Simulation summary

r²SCAN+rVV10 gives SiTe3O (Cm) (remark: doubtful: it includes the strain energy of another functional's geometry) an E_f of -0.05 eV/atom.
PBEsol gives Al2CoRh (Fm-3m, cubic) (remark: without LO-TO splitting) a highest optical phonon frequency at Γ of 349 1/cm.
rev-vdW-DF2 predicts that VMnN2Br2 (P-6m2, hexagonal) (biaxially strained by +1.5% in the (0001) plane, cell otherwise fixed) has a magnetic moment of 0.89 μ_B/atom.
PET-OMat-S (machine-learned potential) gives magnesium antimonide (Mg3Sb2) (P-3m1, trigonal) (under biaxial strain of -0.5% in the (11-20) plane) a strain energy E_s of 0.299 meV per atom and an average in-plane normal stress (+ tensile, − compressive) of -0.341 GPa.
HSE06 gives Ti2LaKO6 (Amm2, orthorhombic) a calculated E_gap of 3.56 eV.
MACE-MPA-0 (machine-learned potential) gives Pb2CdSSe2 (Immm) a min. optical phonon freq. at Γ (imag. as negative) of -66.55 1/cm.
PET-OMat-S (machine-learned potential) predicts that VTiO4 (Pmn21, orthorhombic) has a mean atomic volume of 10.5 Å³/atom.
PBEsol gives NaAsSe2 (R-3m, rhombohedral) a cell length a of 3.881 Å, a lattice parameter c of 20.84 Å, a mass per unit volume of 4.689 g cm⁻³ and an average nearest-neighbor distance ⟨d_NN⟩ of 2.769 Å.
r2SCAN gives Pt4Pd2Si3 (Amm2) (+3.38% shear strain between [010] and [100]) an average DOS within approximately ±0.2 eV of the Fermi level of 0.218 states/eV per atom.
HSEsol gives Ru2BiKO6 (P4/mmm, tetragonal) a calculated E_gap of 0.00 eV.
PBEsol predicts that MnP-type NiSi (Pnma) (+3% biaxial strain in the (001) plane) (remark: doubtful) has a strain energy E_s of 19.72 meV per atom.
PBE predicts that alpha-aluminum hydride (uniaxially strained by -1% along [0001]) (remark: without LO-TO splitting) has a highest optical phonon frequency at Γ of 1994 1/cm.
PBE predicts that WZrO5 (I4mm, tetragonal) has a calculated direct band gap of 1.434 eV.
LAK gives KCuTeN2 (P-4m2) (remark: doubtful) an average DOS within approximately ±0.2 eV of the Fermi level of 0.332 states/eV per atom.
PBE+D2 gives ordered GaSb0.25P0.75 (P-43m, cubic) (remark: doubtful: it includes the strain energy of another functional's geometry) an E_f of -0.30 eV/atom.
PBEsol predicts that ordered ZnS0.8Se0.2 (R3m, rhombohedral) has a cell length a of 3.825 Å, a lattice parameter c of 46.99 Å, a mass per unit volume of 4.469 g cm⁻³ and an average nearest-neighbor distance ⟨d_NN⟩ of 2.330 Å.